Simulation summary

Task: estimate the PBEsol on HSE06 geometries result for a substitutional Y impurity at the La site neighboring a substitutional Y impurity at the La site (Y(La)–Y(La)) in A-type La2O3 (charge +1, spin 1/2, about Cs symmetry, nucleus: La with 7 O at 2.31 to 3.07 Å, 3.07 Å from the atom with the most spin, mean of 2 alike) (remark: the isotropic part lacks core polarization).
Answer: isotropic hyperfine constant a_iso of ¹³⁹La -6.00 MHz and anisotropic ¹³⁹La hyperfine coupling constant b (A∥ = a + 2b) 3.93 MHz